{"compound": "Al(CH3)2–Cl bond-breaking step Al(CH3)2Cl* → Al(CH3)2* + Cl* on Al-terminated D023-ZrAl3(110)", "method": "harmonic transition-state theory on rev-vdW-DF2", "remark": "this method missed its lab check on barriers", "log10 of the forward rate constant in s⁻¹ (200 °C)": 11.6, "log10 of the forward rate constant in s⁻¹ (300 °C)": 11.8, "log10 of the forward rate constant in s⁻¹ (400 °C)": 11.9, "log10 of the backward rate constant in s⁻¹ (300 °C, per site at unit coverages)": 11.5, "log10 of the reaction probability per collision from the gas (300 °C)": 0.0}